DFT results

| crystal | space group | system | functional | remark | result |
|---|---|---|---|---|---|
| Hf<sub>2</sub>Fe<sub>3</sub>As<sub>2</sub> | R3m | - | vdW-DF2 | doubtful | CBM effective mass 1.06 m₀ |
| Sr<sub>2</sub>CaMgPb<sub>2</sub> | P2<sub>1</sub>/c | 2 + 2 superlattice | r²SCAN | - | cell volume per atom 33.1 Å³/atom |
| KRbTiCl<sub>5</sub> | Pmmm | 1 + 1 superlattice | HSE06 | - | magnetization M 0.12 μB per atom |
| CaWO4 | I41/a | - | HSE06 | - | calculated band gap 5.74 eV |